DFT results

As measured, BN (hexagonal, P63/mmc) has a formation enthalpy of -254.4 kJ/mol (298 K). With r2SCAN, we obtain for rocksalt boron nitride (remark: doubtful: it includes the strain energy of another functional's geometry) an enthalpy of formation of 0.56 eV atom⁻¹.
Calculations on trigonal AgAlMo2O8 in P-3m1 (P = 1.5 GPa) with PBEsol yield a lattice parameter a of 5.543 angstrom, a c of 6.140 angstrom, a density of 4.621 g/cm3, a mean nearest-neighbor separation of 1.828 angstrom and an average Ag-site bond length (6 nearest neighbors) of 2.469 angstrom.
With PBE, we obtain for trigonal Au2Ag2In in P3m1 an average DOS within approximately ±0.2 eV of the Fermi level of 0.289 states/eV per atom.
Calculations on orthorhombic ordered Ge0.5Si0.5O2 in Cmmm with PBE0@PBE yield a theoretical bandgap of 5.28 eV.